Computed values

We ran DFT-HSE06 on wurtzite Al0.67Sc0.33N with Mg on 8.33% of the cation sites and O on 8.33% of the anion sites (stress-free, one quasi-random Al28Sc16Mg4N44O4 cell) (remark: the same calculation in r2SCAN+rVV10 missed its lab check) and found that its high-frequency relative permittivity ε_∞ perpendicular to c is 4.62 and its ion-clamped dielectric constant parallel to c is 4.82.
When wurtzite AlN with In on 4.17% of the cation sites and Lu on 4.17% of the cation sites (stress-free, one quasi-random Al44In2Lu2N48 cell) is calculated with DFT-r2SCAN (remark: the same calculation in r2SCAN+rVV10 missed its lab check), the high-frequency relative permittivity ε_∞ perpendicular to c is 4.39 and the ion-clamped dielectric constant parallel to c is 4.57.
When wurtzite Al0.67Sc0.33N with B on 8.33% of the cation sites ((0001) film at +1% biaxial strain, one quasi-random Al28Sc16B4N48 cell) is calculated with DFT (LDA) (remark: the same calculation in r2SCAN+rVV10 missed its lab check), the high-frequency relative permittivity ε_∞ perpendicular to c is 5.57 and the ion-clamped dielectric constant parallel to c is 5.92.
When wurtzite AlN with 29.2% Sc on the cation sublattice (0 GPa, Al34Sc14N48 quasirandom supercell, single configuration) is calculated with DFT-PBEsol (remark: the same calculation in r2SCAN+rVV10 missed its lab check), the high-frequency relative permittivity ε_∞ perpendicular to c is 5.30 and the ion-clamped dielectric constant parallel to c is 5.59.
We ran r2SCAN+rVV10 on wurtzite GaN with Sc on 16.7% of the cation sites ((0001) film at +2% biaxial strain, one quasi-random Ga40Sc8N48 cell) (remark: this method missed its lab check) and found that its high-frequency relative permittivity ε_∞ perpendicular to c is 5.72 and its ion-clamped dielectric constant parallel to c is 5.80.
When wurtzite AlN with 8.33% Mg and 8.33% Ti on the cation sublattice ((0001) thin film under -2% biaxial strain, one quasirandom Al40Mg4Ti4N48 supercell) is calculated with DFT-r2SCAN (remark: the same calculation in r2SCAN+rVV10 missed its lab check), the high-frequency relative permittivity ε_∞ perpendicular to c is 4.53 and the ion-clamped dielectric constant parallel to c is 4.87.
When wurtzite AlN with 8.33% Ca and 8.33% Ti on the cation sublattice ((0001) thin film under +2% biaxial strain, one quasirandom Al40Ca4Ti4N48 supercell) is calculated with DFT-PBEsol (remark: the same calculation in r2SCAN+rVV10 missed its lab check), the high-frequency relative permittivity ε_∞ perpendicular to c is 5.20 and the ion-clamped dielectric constant parallel to c is 5.54.
We ran DFT-PBEsol on wurtzite AlN with 8.33% Mg and 8.33% Ti on the cation sublattice (0 GPa, Al40Mg4Ti4N48 quasirandom supercell, single configuration) (remark: the same calculation in r2SCAN+rVV10 missed its lab check) and found that its high-frequency relative permittivity ε_∞ perpendicular to c is 4.99 and its ion-clamped dielectric constant parallel to c is 5.38.
When wurtzite GaN with Ca on 16.7% of the cation sites and Hf on 16.7% of the cation sites ((0001) film at 0% biaxial strain, one quasi-random Ga32Ca8Hf8N48 cell) is calculated with r2SCAN+rVV10 (remark: this method missed its lab check), the high-frequency relative permittivity ε_∞ perpendicular to c is 5.79 and the ion-clamped dielectric constant parallel to c is 5.91.
When wurtzite Al0.67Sc0.33N with 12.5% Gd on the cation sublattice (0 GPa, Al26Sc16Gd6N48 quasirandom supercell, single configuration) is calculated with DFT-r2SCAN (remark: the same calculation in r2SCAN+rVV10 missed its lab check), the high-frequency relative permittivity ε_∞ perpendicular to c is 5.37 and the ion-clamped dielectric constant parallel to c is 5.57.
When wurtzite AlN with 12.5% Ga and 12.5% Y on the cation sublattice (0 GPa, Al36Ga6Y6N48 quasirandom supercell, single configuration) is calculated with DFT-r2SCAN (remark: the same calculation in r2SCAN+rVV10 missed its lab check), the high-frequency relative permittivity ε_∞ perpendicular to c is 4.74 and the ion-clamped dielectric constant parallel to c is 4.87.
We ran DFT-PBEsol on wurtzite ZnO with Mg on 25% of the cation sites, with the dopants confined to every second basal plane (stress-free, Zn36Mg12O48 cell) (remark: the same calculation in r2SCAN+rVV10 missed its lab check) and found that its high-frequency relative permittivity ε_∞ perpendicular to c is 4.36 and its ion-clamped dielectric constant parallel to c is 4.39.
When AlN in the wurtzite structure with 12.5% Mg and 12.5% Zr cation substitution and sequential dopant filling of adjacent basal planes (Al36Mg6Zr6N48 supercell, zero stress) is calculated with r2SCAN+rVV10 (remark: this method missed its lab check), the high-frequency relative permittivity ε_∞ perpendicular to c is 4.85 and the ion-clamped dielectric constant parallel to c is 4.86.
We ran DFT-PBEsol on wurtzite AlN with 4.17% Zn and 4.17% Zr on the cation sublattice (0 GPa, Al44Zn2Zr2N48 quasirandom supercell, single configuration) (remark: the same calculation in r2SCAN+rVV10 missed its lab check) and found that its high-frequency relative permittivity ε_∞ perpendicular to c is 4.80 and its ion-clamped dielectric constant parallel to c is 5.07.
We ran DFT-PBEsol on wurtzite GaN with Lu on 8.33% of the cation sites ((0001) film at +1% biaxial strain, one quasi-random Ga44Lu4N48 cell) (remark: the same calculation in r2SCAN+rVV10 missed its lab check) and found that its high-frequency relative permittivity ε_∞ perpendicular to c is 6.09 and its ion-clamped dielectric constant parallel to c is 6.22.
We ran DFT (LDA) on wurtzite GaN with Be on 25% of the cation sites and Si on 25% of the cation sites (stress-free, one quasi-random Ga24Be12Si12N48 cell) (remark: the same calculation in r2SCAN+rVV10 missed its lab check) and found that its high-frequency relative permittivity ε_∞ perpendicular to c is 5.17 and its ion-clamped dielectric constant parallel to c is 5.35.
When wurtzite GaN with 4.17% Zn and 4.17% Sn on the cation sublattice (0 GPa, Ga44Zn2Sn2N48 quasirandom supercell, single configuration) is calculated with r2SCAN+rVV10 (remark: this method missed its lab check), the high-frequency relative permittivity ε_∞ perpendicular to c is 5.53 and the ion-clamped dielectric constant parallel to c is 5.70.
When wurtzite ZnO with 66.7% Mg on the cation sublattice (0 GPa, Mg32Zn16O48 quasirandom supercell, single configuration) is calculated with DFT-PBEsol (remark: the same calculation in r2SCAN+rVV10 missed its lab check), the high-frequency relative permittivity ε_∞ perpendicular to c is 3.48 and the ion-clamped dielectric constant parallel to c is 3.57.
We ran DFT (LDA) on wurtzite Al0.67Sc0.33N in which Zn replaces 8.33% of the cations and O replaces 8.33% of the anions (0 GPa, Al28Sc16Zn4N44O4 quasirandom supercell, single configuration) (remark: the same calculation in r2SCAN+rVV10 missed its lab check) and found that its high-frequency relative permittivity ε_∞ perpendicular to c is 5.38 and its ion-clamped dielectric constant parallel to c is 5.72.
We ran DFT (LDA) on wurtzite Al0.75Sc0.25N with 4.17% Mg and 4.17% Hf on the cation sublattice (0 GPa, Al32Sc12Hf2Mg2N48 quasirandom supercell, single configuration) (remark: the same calculation in r2SCAN+rVV10 missed its lab check) and found that its high-frequency relative permittivity ε_∞ perpendicular to c is 5.30 and its ion-clamped dielectric constant parallel to c is 5.60.
When wurtzite GaN with Sc on 20.8% of the cation sites (stress-free, one quasi-random Ga38Sc10N48 cell) is calculated with DFT (LDA) (remark: the same calculation in r2SCAN+rVV10 missed its lab check), the high-frequency relative permittivity ε_∞ perpendicular to c is 5.99 and the ion-clamped dielectric constant parallel to c is 6.15.
When wurtzite Al0.67Sc0.33N in which Si replaces 2.08% of the cations and C replaces 2.08% of the anions (0 GPa, Al31Sc16SiCN47 quasirandom supercell, single configuration) is calculated with DFT-PBEsol (remark: the same calculation in r2SCAN+rVV10 missed its lab check), the high-frequency relative permittivity ε_∞ perpendicular to c is 5.48 and the ion-clamped dielectric constant parallel to c is 5.82.
We ran DFT (LDA) on wurtzite Al0.75Sc0.25N with 8.33% Mg and 8.33% Hf on the cation sublattice (0 GPa, Al28Sc12Hf4Mg4N48 quasirandom supercell, single configuration) (remark: the same calculation in r2SCAN+rVV10 missed its lab check) and found that its high-frequency relative permittivity ε_∞ perpendicular to c is 5.45 and its ion-clamped dielectric constant parallel to c is 5.82.
We ran DFT-r2SCAN on wurtzite Al0.67Sc0.33N with Y on 16.7% of the cation sites (stress-free, one quasi-random Al24Sc16Y8N48 cell) (remark: the same calculation in r2SCAN+rVV10 missed its lab check) and found that its high-frequency relative permittivity ε_∞ perpendicular to c is 5.38 and its ion-clamped dielectric constant parallel to c is 5.57.